Computed values

| Compound | System | Functional | Remark | Energy relative to the most stable structure found for this film [meV per cation] |
|---|---|---|---|---|
| vacuum-separated Hf0.5Zr0.5O2 (101) slab containing 7 cation planes and constructed from the non-centrosymmetric orthorhombic structure (space group Pca2_1) | polar axis c, Hf and Zr in alternate planes, bare | r²SCAN+rVV10 | not checked against measurements; includes the effect of the field from its faces' net charge; it may have no barrier to the lower form; only metastable | 9 |
| vacuum-separated ZrO2 (001) slab containing 3 cation planes and constructed from the non-centrosymmetric orthorhombic structure (space group Pca2_1) | polar axis c, 1×2 cell, with 1 × (O²⁻ added on the positive face and O²⁻ taken off on the negative face) per 53 Å² cell | r²SCAN+rVV10 | not checked against measurements; it may have no barrier to the lower form; only metastable | 253 |